First-principles data

compound	space group	case	functional	remark	result
Cu4Pd	P42/m	crystal structure from r2SCAN	r²SCAN + Boltzmann transport with a constant mean free path	this method missed its lab check; the bands' parts of the mean Hall coefficient nearly cancel, so unequal scattering could change even its sign	low-field ordinary Hall constant at 295 K for a field applied along the a direction (positive if hole-like) -1.29 ×10⁻¹⁰ m³/C; ordinary weak-field Hall coefficient at 295 K with the field along the c axis (negative for electron-like carriers) 1.89 ×10⁻¹⁰ m³/C; direction-averaged ordinary low-field Hall coefficient R_H at 295 K (negative for electrons) -0.233 ×10⁻¹⁰ m³/C
Si-terminated fluorite-type NiSi2(111) with one Ti adatom per surface cell	-	cleavage plane chosen to leave the surface layer 0.78 Å above the adjacent (Ni) layer, 151 Å² in-plane cell	r2SCAN meta-GGA	not checked against measurements	k∥-conserving fraction of electron reflection 0.76; proportion of electrons scattered into another band on reflection 0.31
gas-phase reaction SnHMe3 → SnMe3 + H	-	-	a collision-limit estimate on ωB97M-V//PBE0-D3(BJ)	not checked against measurements	log10 of an upper bound on the high-pressure rate constant in s⁻¹ at 200 °C -18.6; log10 of an upper bound on the high-pressure rate constant in s⁻¹ at 300 °C -12.4; log10 of an upper bound on the high-pressure rate constant in s⁻¹ at 400 °C -8.1
Cu	Fm-3m	open step along [11-2] on the (111) surface, unreconstructed monolayer-high step modeled by a (243) vicinal slab with 7.6 Å terraces, site-averaged over Cu having 9 neighbors within a radius of 3.03 Å	DFT (PBEsol)	-	z − z_bulk (z along the outward normal of the vicinal surface) -0.03 angstrom; mean signed deviation of bond lengths from their bulk values -0.7 %; occupied d-band center relative to the Fermi level -2.60 eV
amorphous InGaZnO4 generated with a cooling rate of 270 K/ps	-	O atom (bonded to 1 Ga and 2 Zn; 3.48 Å from the defect) at interstitial H (charge -1; as a hydroxyl; nearest metals Zn at 2.4 Å, Zn at 2.5 Å, In at 2.7 Å, In at 2.8 Å and Ga at 3.2 Å)	HSE06 on r²SCAN geometries	such values missed their lab check; a learned potential made the glass; metals trap two of the electrons, and in HSE06 such forms are almost never as stable as charge +1	¹⁷O NMR quadrupolar coupling parameter C_Q 4.91 MHz
Σ29 (730)[001] symmetric tilt grain boundary in fcc Ir	-	-	LAK + Landauer transport	the same calculation in r2SCAN missed its lab check	areal resistance 0.716 fΩ m²; electron reflection coefficient R (mean) 59.1 %; Landauer–Büttiker conductance per unit area 0.8262 ×10¹⁵ S/m²
a single Cu adatom on Ru(0001) with Pb in a quarter of its top layer	-	-	DFT (PBEsol)	the same calculation in r2SCAN+rVV10 missed its lab check on metal adatoms; the added element's arrangement is assumed	adsorption energy referenced to the isolated gas-phase atom (negative if bound) -3.324 eV
pristine Si(001)(2×1)	-	band of the antisymmetric B-H stretch of BH2 bonded to Ge (one mode per cell) at the reacting site after the step BH3(g) → BH2* + H* (at neighbouring atoms of two dimers in one row (bare Si and bare Ge)), 2.4 nm² supercell	r²SCAN+rVV10	the product may have lower forms	harmonic vibrational frequency 2688 cm⁻¹; anharmonic frequency (Morse estimate) 2589 cm⁻¹; harmonic wavenumber after deuteration (H → D) 2013 cm⁻¹
gaseous SnH3(NMe2)	-	name: (dimethylamido)trihydridotin	ωB97X-D3(BJ)	-	shortest center-to-ligand Sn-H distance 1.702 angstrom; longest Sn(center)–H(ligand) distance 1.715 angstrom; d(Sn–N) 2.021 angstrom; smallest angle between two Sn–H bonds at the same Sn atom 110 °; ∠(H–Sn–H)_max 113 °; θ_min(H–Sn–N) 106 °
gas-phase dissociative electron attachment e⁻ + RuCp(allyl) → RuCp + allyl⁻	-	-	PBE0-D3(BJ)//ωB97X-D3(BJ)	not checked against measurements	0 K thermochemical threshold energy 3.40 eV
the gas-phase dissociative ionization e⁻ + Ru(CO)2(PF3) → Ru(CO)(PF3)⁺ + CO + 2 e⁻	-	-	ωB97M-V//ωB97X-D3(BJ)	not checked against measurements; far from the other functionals	0 K thermochemical threshold energy 8.71 eV
the gas-phase reaction TeHMe → TeH + Me	-	-	a collision-limit estimate on ωB97M(2)//PBE0-D3(BJ)	not checked against measurements; spin-orbit coupling is treated only roughly	log10 of an upper bound on the high-pressure rate constant in s⁻¹ at 200 °C -8.1; log10 of an upper bound on the high-pressure rate constant in s⁻¹ at 300 °C -3.7; log10 of an upper bound on the high-pressure rate constant in s⁻¹ at 400 °C -0.7
gaseous Mg(CF3)Cl	-	name: chloro(trifluoromethyl)magnesium	binary-encounter-Bethe (BEB) theory on Hartree-Fock orbitals with an ωB97M-V threshold	not checked against measurements	total electron impact ionisation cross-section at 12 eV 0.0672 Å²; total electron impact ionisation cross-section at 15 eV 0.866 Å²; total electron impact ionisation cross-section at 20 eV 2.55 Å²; total electron impact ionisation cross-section at 30 eV 5.51 Å²; total electron impact ionisation cross-section at 50 eV 8.37 Å²; total electron impact ionisation cross-section at 70 eV 9.30 Å²
SiHCl3 adsorbed on the amorphous Al2O3 surface carrying 7.2 OH per square nanometre	-	coverage 0.90 per nm², reacted: split into SiOH2Cl2 (with OH from the surface, unbound) and Cl (on Al), 1 Si-Cl bond opened	HSE06-D3//r²SCAN+rVV10	not checked against measurements; one small patch, and a learned potential made the glass; the surface is metastable, as it has a lower form; other products may be lower	ΔE_ads, reactive, from the gas phase (exothermic < 0) -1.55 eV
tetragonal GeO2	-	Li_i, μ_i = μ_i(pure element) for every species	r²SCAN with HSE06 band edges	a lower state may be missing; not checked against measurements	energy of defect formation with the Fermi level at the gap centre -1.80 eV; thermodynamically stable charge state at E_F = E_VBM + E_g/2 1 e
α-cristobalite SiO2(101) surface with 4.9 single silanol groups per nm²	-	N atom (in Cl3H2MoN; bonded to 2 H and Mo) of the adsorbed product of the step O-MoCl4* + NH3 → O-MoCl3(NH2)* + HCl (earlier: MoCl5 binds at O-H and loses Cl as HCl), adsorbed at a surface density of 0.61 × 10¹⁴ per cm²	HSE06 ΔSCF on r²SCAN+rVV10 geometries	not checked against measurements; the product may have lower forms	N 1s binding energy shift relative to N bonded to 3 H in gas-phase NH3 -1.00 eV
surface decomposition of SiClI2* to SiClI* + I* on the Si termination of NbSi2(10-12)	-	-	optB88-vdW//rev-vdW-DF2	not checked against measurements	reaction energy with each species adsorbed separately -0.43 eV
N2O on 4H-polytype SiC(0001) whose top Si atoms each carry one H	-	coverage 1.02 per nm², reacted: split into N2 (unbound) and OH (with H from the surface, on Si), 1 N-O bond opened	ωB97M-V//r²SCAN+rVV10	not checked against measurements; other products may be lower	ΔE_ads, reactive, from the gas phase (exothermic < 0) -4.63 eV
an O vacancy holding one H in amorphous Ga-Zn oxide (Ga:Zn = 2:1)	-	charge +1, with H bonded to Ga at 1.60 Å, and 2.49 Å from the nearest O	r2SCAN meta-GGA	a learned potential made the glass; this method's wavenumbers just missed their lab check	highest-frequency H vibrational mode (harmonic) 1796 cm⁻¹; Bader charge of H -0.45 e
inward diffusion of H at the Al-terminated RuAl(100) surface	-	the most weakly bound atom of an adsorbed layer of 9.8 H atoms/nm² (7 per cell), with the others left on the surface, from its most stable site on the surface to that up to 2.15 Å deep	rev-vdW-DF2	not checked against measurements	overall energy barrier without zero-point correction 1.00 eV; ZPE correction to E_a 0.04 eV; ν_0(300 °C) 6.2e+12 s⁻¹
Pt2Si	I4/mmm	(301) slab, outer planes as cut: Pt/Si/Pt/Pt at depths of 0.0/0.3/0.6/1.3 Å, axes: 4.0 × 4.0 × 6.0 Å	rev-vdW-DF2	not checked against measurements	surface energy γ 1.72 J m⁻²
GaSb	F-43m	interstitial He at the intrinsic stacking fault on (111), in the q = 0 charge state	r2SCAN meta-GGA	-	QTAIM charge of He at the energetically most favorable site in the fault -0.06 e; nearest-neighbour distance of He at the lowest-energy site in the fault 2.807 angstrom; QTAIM charge of He at a site remote from the fault -0.07 e; nearest-neighbor distance of He far from the fault 2.696 angstrom; relaxation volume at a bulk-like site far from the fault plane 4.4 Å³
a-InGaZnO (In:Ga:Zn = 2:1:2)	-	Zn atom (bonded to 5 O; 3.61 Å from the defect) at an O vacancy (charge 0; the missing O was bonded to 1 In, 1 Ga and 2 Zn; nearest metals Zn at 1.5 Å, Ga at 1.7 Å, In at 1.9 Å, Zn at 2.6 Å and Zn at 3.6 Å)	HSE06 on r²SCAN geometries	such values missed their lab check; a learned potential made the glass	⁶⁷Zn quadrupole coupling constant (C_Q) 15.7 MHz
a regular Si-O bond near the interface of amorphous SiO2 on amorphous InGaZnO4	-	0.4 Å into the amorphous InGaZnO4 from interface 1, total charge 0, reaction: Si-O + H2 → Si-H + H-O	r²SCAN+rVV10	one path at one site in one model; not checked against measurements	E_a (forward) 1.74 eV; reverse energy barrier 1.82 eV; reaction energy ΔE_r (E_FS − E_IS) -0.08 eV